First-principles data

When cubic Co₃NPt (Pm3̄m) (+1% biaxial strain in the (001) plane) is calculated with r2SCAN+rVV10, the magnetic moment is 1.12 μB per atom.